Simulation summary

cubic YAgSn (F-43m, no. 216); DFT (PBEsol); volume 24.4 Å³ per atom
Pd5PtCu2 (I4/mmm); r2SCAN+SOC; volume 14.2 Å³ per atom